Calculations on a (110) slab of Nb₄CS₄ [I4/mcm, no. 140] with r²SCAN yield a work function of 5.53 eV. Calculations on a (101) slab of IrGe [Pnma, no. 62] with r²SCAN yield a work function of 4.96 eV. With r²SCAN, we obtain for a (010) slab of Hf₂ZnN [Cmcm, no. 63] a work function of 4.66 eV. Calculations on a (332) slab of Hf₄GaGe [I422, no. 97] with r²SCAN yield a work function of 4.17 eV. Calculations on the (11-20) surface of CoCu3Be8 [R3m] with r²SCAN yield a work function of 4.49 eV. With r²SCAN, we obtain for the (113) surface of ScTiRu4AlSi [P4/mmm] a work function of 4.07 eV. With r²SCAN, we obtain for a (211) slab of Mo₃B₂ [P4/mbm, no. 127] a work function of 4.41 eV. Calculations on a (110) slab of RhSn₂ [I4/mcm, no. 140] with r²SCAN yield a work function of 4.40 eV. With PBEsol, we obtain for the (110) surface of LaCo2P4 [I4/mmm] (no spin) a work function of 3.37 eV. With r2SCAN+rVV10, we obtain for a (100) slab of Hf₂CI₂ [P2₁/m, no. 11] a work function of 3.91 eV. With r²SCAN, we obtain for the (02-21) surface of Zr2Fe3Ni [R-3m] a work function of 3.95 eV. With r²SCAN, we obtain for a (210) slab of FeAl [P2₁/m, no. 11] a work function of 4.56 eV. Calculations on the (310) surface of Zr2N [P42/mnm] with r²SCAN yield a work function of 3.75 eV. With r²SCAN, we obtain for a (101) slab of Pt₂CuAl [P4/mmm, no. 123] a work function of 4.69 eV. Calculations on the (0001) surface of KTi8O8N4 [P-3m1] with r²SCAN yield a work function of 2.18 eV. Calculations on the (110) surface of LiSn2Te3 [P4/mmm] with r²SCAN yield a work function of 5.00 eV. With r²SCAN, we obtain for a (111) slab of ordered Co₃Ge₀.₅Si₀.₅ [P4/mmm, no. 123] a work function of 4.42 eV. Calculations on the (0001) surface of In4Hf9N6 [P-3m1] with r²SCAN yield a work function of 3.96 eV. With r²SCAN, we obtain for a (001) slab of Ti₄CuAu₃ [Pmma, no. 51] a work function of 4.56 eV. Calculations on a (102) slab of FeAu [P4/nmm, no. 129] with r²SCAN yield a work function of 4.73 eV. Calculations on a (011) slab of WSi₂ [Fddd, no. 70] with r²SCAN yield a work function of 4.59 eV. When WSi2 (I4/mmm) is measured, the work function is 4.62 eV. Calculations on a (101) slab of NiCu₄Ge [P4/nmm, no. 129] with r²SCAN yield a work function of 4.72 eV. With r²SCAN, we obtain for a (101̄0) slab of Ba₃NTe [P6₃/mmc, no. 194] a work function of 2.32 eV. With r²SCAN, we obtain for a (001) slab of NaYNiGa₃ [I4̄m2, no. 119] (no spin) a work function of 2.82 eV.